Simulation summary

Within HSE06, tetragonal LaAu5Ga2Sn (P4/mmm, no. 123) is found to have a N(E) within ~0.4 eV of E_F of 0.337 states/eV per atom.

Within PBEsol+DMFT, the (101) surface of Fe2Si (P4/mmm) (10.5 Å film) is found to have a largest long-lived d-shell local moment in the paramagnetic state of 2.263 μ_B and a largest instantaneous d-electron local moment of 2.607 μ_B.